Computed values

When a free-standing (110) film of 4 cation layers cut from α-PbO2-type (Pbcn) GeO2 (indexed on a 4.3 × 5.3 × 4.8 Å cell, with 2 HF taken up on each face per 33 Å² cell) is calculated with r2SCAN+rVV10 (remark: not checked against measurements), the mean bond distance for surface fluorine with 1 nearest-neighbour cation is 1.77 angstrom, the mean net atomic charge from Bader analysis for surface fluorine bound to 1 cation is -0.73 e, the mean surface M–(μ_3-O) bond distance is 1.89 angstrom, the mean net Bader charge of surface O coordinated to 3 metal atoms is -1.29 e, the mean d(M–OH) for surface OH bonded to 2 cations is 1.91 angstrom and the mean Bader charge qB of surface OH species shared by 2 metal centres is -0.59 e.